First-principles data

Compound, System, Method, Remark, Bader charge of O (ground state) [e], "Bader charge of O (with the core hole, counting its charge) [e]"
amorphous HfO2 with 6.7 OH per nm², "surface O atom (bonded to H and Hf, and to Al of the adsorbate; level with the adsorbate-free surface's top heavy atom) beside the adsorbed product of the step O-H* + AlCl3 → O-AlCl2* + HCl, coverage 0.84 per nm²", r²SCAN on r²SCAN+rVV10 geometries, "one small patch, and a learned potential made the glass; the product may have lower forms", -1.46, -0.87